DFT results

Calculations on Cu on Zn's site next to a vacancy of O in wurtzite ZnO (P63mc) (net spin 1 μB at charge 0 and 0 μB at charge -1) with DFT (r2SCAN) (remark: one charge is never the lowest (negative U); such values missed their lab check) yield a structural relaxation energy of the q = 0 state from the atomic positions of the q = -1 state of 0.59 eV, a Huang–Rhys S of the final charge state 0 after a vertical transition at the geometry of charge state -1 of 22, an effective phonon energy at charge 0, 0/-1 configuration coordinate of 20 meV, a structural relaxation energy of the q = -1 state from the atomic positions of the q = 0 state of 0.70 eV, a Huang–Rhys S of the final charge state -1 after a vertical transition at the geometry of charge state 0 of 22 and an effective phonon energy at charge -1, 0/-1 configuration coordinate of 26 meV.

Calculations on interstitial O next to interstitial O in InGaZnO4 (P2/m) (with its cations ordered, net spin 0 μB at charge 0 and 1 μB at charge -1, in a metastable form at charge 0) with DFT (r2SCAN) (remark: a lower electronic state was found; it has rearranged away from the named sites; one charge is never the lowest (negative U); the pair isn't bound at some charges; from an extrapolated curve; such values missed their lab check) yield a structural relaxation energy of the q = -1 state from the atomic positions of the q = 0 state of 3.81 eV.